First-principles data

According to rev-vdW-DF2, the reaction AlClI* → AlI* + Cl* on Al/Rh-terminated RhAl(110) (remark: this method puts whole depositions too far uphill; a pose with a barely broken bond is lower) has a surface reaction energy ΔE, each adsorbate in its own cell of 0.12 eV.